Computed values

According to PBEsol, LiLaAg2P2 (P-3m1) has a formation enthalpy of -0.76 eV per atom.
At the optB88-vdW level, CdPb3S3Se (Pmmm, no. 47) (remark: doubtful: it includes the strain energy of another functional's geometry) shows a formation enthalpy of -0.64 eV per atom.
According to r²SCAN, SrZn4Si3 (P4/mmm, no. 123) has a formation enthalpy of -0.19 eV per atom.
At the PBEsol level, LaCuO (P4/nmm) shows a formation enthalpy of -1.75 eV per atom.
According to PET-OMat-S (machine-learned potential), YNi4Al (Cmmm) has a formation enthalpy of -0.53 eV per atom.
According to PET-OMAD-S (machine-learned potential), TiAgZnIn (P4mm, no. 99) has a formation enthalpy of -0.13 eV per atom.
At the r²SCAN level, CoCu5 (Cmmm) shows a formation enthalpy of 0.08 eV per atom.
At the LDA level, La2Pb2SO3Cl2 (Pm, no. 6) (remark: doubtful: it includes the strain energy of another functional's geometry) shows a formation enthalpy of -2.28 eV per atom.